Simulation summary

formula, space group, case, theory, remark, result
RbInAs4(11-2) slab, C2, -, r²SCAN+rVV10, may be polar, surface energy 0.43 J/m2
gamma-GaSe, R3m, -, "r²SCAN, static, by perturbation theory", -, powder-averaged static d 21.12 pm/V; largest static d for like polarisations 30.61 pm/V
KSc(CN2)2, Pbcn, -, r2SCAN, -, volume 14.3 Å³/atom
Ti6OsSi, Pm-3, -, r2SCAN, -, shear modulus 42 GPa; Young's modulus 114 GPa
Ba2CaSb2, Pnma, temperature: 300, Boltzmann equation in r²SCAN+rVV10, -, "mean lattice thermal conductivity in r2SCAN with dispersion forces at 300 K 0.52 W/(m K); lattice thermal conductivity in its worst direction at 300 K by the Boltzmann equation in r2SCAN 0.38 W/(m K); ratio of the best direction's lattice thermal conductivity to the worst's at 300 K by the Boltzmann equation in r2SCAN 1.80; mean width of the phonons, as a share of their frequency, at 300 K by the Boltzmann equation in r2SCAN 3.90 %; share of the lattice thermal conductivity that is tunnelling between modes at 300 K by the Boltzmann equation in r2SCAN 27.00 %"
Sr6Ca2MgTe9, P-3m1, -, "Meep, on r²SCAN with the gap of HSE06", -, wire-grid extinction ratio at 248 nm 52.7 dB; wire-grid transmittance at 248 nm 42 %
ordered Ga0.75Al0.25N, P-43m, temperature: 300, r2SCAN, -, lattice thermal conductivity in its best direction at 300 K by the Boltzmann equation in r2SCAN 126.66 W/(m K); mean lattice thermal conductivity with one isotope of each element at 300 K by the Boltzmann equation in r2SCAN 140.48 W/(m K); share of the heat-carrying phonons' scattering that is by four-phonon collisions at 300 K by the Boltzmann equation in r2SCAN 2.8 %; free path beyond which half of the heat is carried at 300 K by the Boltzmann equation in r2SCAN 371.7 nm; lattice thermal conductivity along a at 300 K by the Boltzmann equation in r2SCAN 126.66 W/(m K); lattice thermal conductivity along b at 300 K by the Boltzmann equation in r2SCAN 126.66 W/(m K)
ordered Zr0.75Ti0.25O2, P1, -, r2SCAN, -, change of the mean refractive index with pressure 0.87 10⁻³ per GPa; largest stress-optic coefficient 7.80 per TPa; largest acousto-optic figure of merit for longitudinal sound 1.21 10⁻¹⁵ s³/kg; largest Brillouin figure n⁷p²/ρv 140.4 10⁻⁹ m² s/kg
NbBi2, I4/mcm, spin-orbit: if heavy, "Eliashberg theory (on r²SCAN's linear response, with PBEsol's spin-orbit correction)", -, "superconducting temperature by isotropic Eliashberg theory 1.9 K; superconducting temperature by anisotropic Eliashberg theory in r2SCAN, with any correction for spin-orbit coupling 2.1 K; electron-phonon coupling λ 0.60; logarithmic mean energy of the phonons that couple in r2SCAN, with any correction for spin-orbit coupling 11.8 meV; Sommerfeld coefficient γ in r2SCAN, with any correction for spin-orbit coupling 7.08 mJ/(mol K²); London penetration depth without defects in r2SCAN, with any correction for spin-orbit coupling 82 nm"
CdTaNbO6, P3, -, r2SCAN, -, bulk modulus 129 GPa
calcium metatantalate (CaTa2O6), Pbcn, (010)-oriented surface, r2SCAN, -, ionization energy 7.53 eV
CsHgSb, Pbca, -, r2SCAN, -, shear modulus 10 GPa; Young's modulus 24 GPa